Ti₂Rh₂CoCuAl₂ [No. 115] by PET-OMat-S (machine-learned potential) => B_0 165 GPa
rock-salt CaO [Fm-3m] by r²SCAN => B_0 117 GPa [measured: bulk modulus 105.9 GPa (rocksalt)]
FeSn₂C₆P₆ [No. 162] by rVV10 => B_0 26 GPa
cobalt zirconium silicide (Co₂ZrSi₂) [No. 139] by PET-OMat-S (machine-learned potential) => B_0 174 GPa
ZrP2O6H2 [P-3m1], on the lattice of ZrP2O6F2 by rev-vdW-DF2 => B_0 26 GPa
AlSbSe₂Te [No. 156] by rev-vdW-DF2 => B_0 37 GPa
intermetallic MgTi₃Fe₄ [No. 166] by r²SCAN (remark: doubtful) => B_0 104 GPa
strontium palladium antimonide (SrPdSb) [No. 194] by PET-OMat-S (machine-learned potential) => B_0 54 GPa
magnesium aluminum phosphide (Mg₃Al₂P₄) [No. 15] by PBEsol => B_0 60 GPa
lanthanum aluminum sulfide (LaAlS₃) [No. 167] by PBEsol (remark: doubtful: the cell is unstable against strain in DFT) => B_0 88 GPa
intermetallic TaTi₂Cr₄Mo [No. 47] by r²SCAN => B_0 204 GPa
thulium indium telluride (TmInTe₂) [No. 166] by MACE-MPA-0 (machine-learned potential) => B_0 27 GPa
intermetallic CrPt₂Cd [No. 123], on the lattice of CrPt2Ag by PBEsol => B_0 226 GPa
intermetallic Sc₃Au₂Zn₄ [No. 12] by SevenNet-0 (machine-learned potential) => B_0 93 GPa
CrCdO₆I [No. 163] by PET-OMat-S (machine-learned potential) => B_0 107 GPa
intermetallic Mg₈Ag₆AlIn [No. 139] by PET-OMAD-S (machine-learned potential) => B_0 60 GPa